Computed values

rock-salt FNa, point defect Ag_Na, 1 in 16 / GGA-PBEsol / substitutional energy 3.82 eV
1T-RhTe2, point defect P_Te, 1 in 18 / PBE+D3(BJ) / substitutional energy 0.75 eV
monoclinic C4GeSi4Sn (Cm), point defect Al_Si (site 1 of 4), 1 in 12 / GGA-PBE (remark: doubtful) / substitutional energy -0.56 eV
orthorhombic GaMg6Sb (Pmm2), point defect Si_Sb, 1 in 4 / GGA-PBE (remark: doubtful: it includes the strain energy of another functional's geometry) / substitutional energy 0.64 eV
orthorhombic S3SeSn2 (Ima2), point defect Te_Se, 1 in 4 / LDA (remark: doubtful) / substitutional energy 0.57 eV
monoclinic Cd3S2Se (C2), point defect Te_Se, 1 in 4 / GGA-PBE / substitutional energy 0.53 eV
InGaAl2O6 (Cm), Sn substituting for In, 1 in 4 / GGA-PBEsol / substitutional energy 1.27 eV
rhombohedral GeSi7 (R3), point defect C_Ge, 1 in 4 / GGA-PBEsol / substitutional energy 0.92 eV
hexagonal InTe (P63/mmc), point defect Cd_In, under -1.2% of biaxial strain in the (0001) plane, 1 in 16 / vdW-DF-cx (remark: doubtful: it includes the strain energy of another functional's geometry) / substitutional energy 0.38 eV
trigonal MoSe4W (P-3m1), point defect Sb_Se (site 2 of 4), 1 in 24 / PBE+D3(BJ) / substitutional energy 2.17 eV
tetragonal Cu2Sb (P4/nmm), point defect Ge_Sb, 1 in 8 / LDA (remark: doubtful: it includes the strain energy of another functional's geometry) / substitutional energy 0.20 eV
C15 CaPt2 (Fd-3m), point defect Cu_Pt, 1 in 16 / r²SCAN / substitutional energy 0.97 eV
monoclinic Ge2Si3 (C2/m), point defect In_Ge (next to 3 Ge and 1 Si), 1 in 12 / GGA-PBEsol / substitutional energy 0.86 eV
orthorhombic AsMg2Na2Sb (Pmma), point defect Se_Sb, 1 in 4 / PET-OMat-S (machine-learned potential) / substitutional energy -0.85 eV
trigonal Ni2SSe (P3m1), point defect Te_S, 1 in 9 / GGA-PBEsol / substitutional energy 0.61 eV
rhombohedral MgO6Sn2Zn (R3), point defect Ga_Zn, 1 in 4 / PBEsol+D3 (remark: doubtful: it includes the strain energy of another functional's geometry) / substitutional energy 0.16 eV
BPS4 (I-4), Ge substituting for B, 1 in 5 / GGA-PBE / substitutional energy 1.68 eV
cubic Ba2O6SnTi (Fm-3m), point defect Hf_Sn, 1 in 4 / PET-OMat-S (machine-learned potential) / substitutional energy -5.93 eV
rhombohedral BaO3Ti, point defect N_O, 1 in 21 / GGA-PBEsol / substitutional energy 5.17 eV
orthorhombic HfO4Ti (Pmc21), point defect Nb_Ti, 1 in 4 / GGA-PBEsol / substitutional energy 1.61 eV
löllingite (As2Fe), point defect Mn_Fe, 1 in 8 / GGA-PBEsol / substitutional energy 0.36 eV
trigonal Al6Cu2Ru (P-3m1), point defect Fe_Ru, 1 in 4 / GGA-PBE / substitutional energy 0.82 eV
alpha-Mg, point defect Ag_Mg, 1 in 36 / SCAN (remark: doubtful: it includes the strain energy of another functional's geometry) / substitutional energy -0.45 eV
MgRuSn4 (I4/mcm), Fe substituting for Ru, 1 in 4 / GGA-PBEsol / substitutional energy 1.03 eV
Bi2S3Sb2Te3, point defect Pb_Sb (site 1 of 2) in a sheet, 1 in 4 / PW91 (remark: doubtful: it includes the strain energy of another functional's geometry) / substitutional energy 0.04 eV
tetragonal BNi2 (I4/mcm), point defect Zn_Ni, 1 in 16 / GGA-PBEsol (remark: doubtful: it includes the strain energy of another functional's geometry) / substitutional energy 0.60 eV
monoclinic GeN4Si2 (Pm), point defect In_Ge (site 2 of 2), 1 in 4 / MACE-MPA-0 (machine-learned potential) / substitutional energy 3.24 eV
monoclinic GeSi (Cm), point defect Ga_Si (site 4 of 5), 1 in 15 / GGA-PBEsol (remark: doubtful) / substitutional energy 0.35 eV
trigonal InN3Sc2 (P-3m1), point defect C_N (next to 3 In and 3 Sc), 1 in 12 / GGA-PBEsol / substitutional energy 3.62 eV
rhombohedral Ge2SiSn (R3m), point defect B_Si (site 2 of 2), 1 in 8 / r²SCAN (remark: doubtful: it includes the strain energy of another functional's geometry) / substitutional energy 1.26 eV
rhombohedral Sb2SiZn (R3m), point defect Al_Si, 1 in 13 / GGA-PBEsol / substitutional energy -0.74 eV
CuZn (R-3m), Mg substituting for Zn, 1 in 16 / PET-OMat-S (machine-learned potential) / substitutional energy 0.07 eV